First-principles data

At the r2SCAN molecular dynamics level, a knocked-on boron atom in BN (F-43m) (PKA bonded to 4 N, 184-atom supercell, 0 K, recoil along [-1 1 0.2], 43° from the direction to a bonded neighbor, impact parameter 0.3 Å relative to the B atom 2.5 Å ahead) (remark: not checked against measurements) shows an excess energy of the relaxed damaged cell over the undamaged cell following a recoil of 117 eV of 30.17 eV and an excess energy of the relaxed damaged cell over the undamaged cell following a recoil of 128 eV of 36.53 eV.

According to B3LYP-D4/C-PCM, the hydrolytic cleavage of the Si–O bond in aqueous Si(OH)3-OH (no added explicit waters, c(etchant) = 1 mol dm⁻³, via an associative pathway) (remark: this method missed its lab check) has a G(top) − G(bottom) at 25 °C for the two points that set the ωB97M-V barrier of 151.2 kJ mol⁻¹.